Simulation summary

At the r2SCAN meta-GGA level, monoclinic Sr3Zn3CdIn2Ga6 (C2, monoclinic) (remark: doubtful) shows a SrZnInGa2–SrZnCdGa2 mixing energy (Imm2 endmembers as reference) of 0.124 meV atom⁻¹.